Computed values

Task: estimate the r²SCAN+rVV10, averaged at 300 K result for Y3Bi4O8Cl5 in P4mm.
Answer: average effective mass of holes 1.22 m₀

Q: What does r²SCAN+D4, averaged at 300 K give for triclinic P4S16 in P-1?
A: The average effective mass of holes is 2.73 m₀.

Task: estimate the r²SCAN+rVV10, averaged at 300 K result for monoclinic ordered Hg0.5Cd0.5Se in C2/c.
Answer: average effective mass of holes 0.90 m₀

Q: What does r²SCAN+rVV10, averaged at 300 K give for hexagonal Sr2BN2I in P-6m2?
A: The average effective mass of holes is 6.34 m₀.